1. orthorhombic AlCsHg₂S₄ in No. 23: r²SCAN+rVV10 shifted to the HSE06 gap zero-frequency electronic refractive index 2.20, ε_∞ 4.82, optical constant n at 589 nm 2.30, long-wavelength Δn 0.310, optical anisotropy Δn (589 nm) 0.360, Abbe number V_d 16
2. Sr2Au6InAl in C2/m: r2SCAN meta-GGA DOS at the Fermi level 0.41 per eV per atom